First-principles data

Formula	Space group	Case	Method	Result
BiPt2Te3	P-3m1	-	r2SCAN+rVV10	modulus of rigidity (G) 31 GPa; E 80 GPa
Tl4P2O7	P-3m1, trigonal	-	G0W0@r2SCAN	calculated G₀W₀ gap 4.53 eV
HfPd	Pm-3m	-	r²SCAN	incompressibility 163 GPa
CuCrP2Se6	C2, monoclinic	(0 0 1) surface plane	r2SCAN+rVV10	ionization energy 5.2 eV
Ca3CoRhO6	C2/c, monoclinic	-	r2SCAN+U	modulus of rigidity (G) 57 GPa; E 148 GPa
Mg2BiN	R-3m	(10-14) surface	r²SCAN	γ_surf 0.7 J m-2
AgCuS	Pnma, orthorhombic	-	r²SCAN	minimum site-exchange energy of two unlike atoms 0.49 eV
C15 HfFe2	Fd-3m	(111) surface	r²SCAN	γ_surf 2.6 J m-2
Sc4Bi3Se	Cmmm, orthorhombic	-	r2SCAN+rVV10	incompressibility 70 GPa
Ba8GeW16O51(TeO3)7	Cm, monoclinic	-	r²SCAN	V/N 15 Å³ per atom
MgIn16Ge7Te32	I-4, tetragonal	-	HSEsol	V/N 35 Å³ per atom
HfMoSb4	Cm, monoclinic	-	r2SCANh	calculated band gap Eg 0.1 eV
PrVO4	I4_1/amd, tetragonal	-	r²SCAN	incompressibility 124 GPa
Cs2NbSeBr5	I4mm, tetragonal	-	r2SCAN+rVV10	incompressibility 16 GPa
half-Heusler HfNiSn	-	-	derived from r2SCAN, and from the RPA on the lowest face (on RPBE's orbitals, with r2SCAN's relaxation)	Griffith critical stress intensity factor from the random-phase approximation 0.965 MPa √m
Ag8ScAl7O16	P1	-	r²SCAN	incompressibility 117 GPa
Cu2ZnSiSe2S2	C2, monoclinic	(1 0 0) surface plane	HSE06, as a correction to r2SCAN+rVV10	ionization energy of the lowest-energy surface (HSE06) 5.25 eV; E_vac − EC (HSE06) 3.15 eV
CoAl2	Fd-3m, cubic	(1 0 0) surface plane, without spin polarization	r²SCAN	γ_surf 1.9 J m-2
NiAuBi3	P2_1/m, monoclinic	(0 0 1) surface plane	the study of adsorption in HSE06 (starting from r2SCAN's structures)	Ead of H using HSE06 0.526 eV; ΔE_ads(CO) at the HSE06 level 0.00 eV; ΔE_ads(H) − ΔE_ads(CO) (HSE06) 0.52 eV
MnAlF5	Cmcm	-	r2SCAN+U	modulus of rigidity (G) 41 GPa; E 109 GPa
Zn2GeSe4	I-42m	-	r²SCAN	V/N 25 Å³ per atom
Cs6InAs3	P21/m	-	r²SCAN	ΔEf -0.6 eV/atom
La2Cu2Al	Immm, orthorhombic	-	r2SCAN+rVV10	ΔEf -0.3 eV/atom
CaGe4O9	C2	-	r²SCAN	modulus of rigidity (G) 55 GPa; E 145 GPa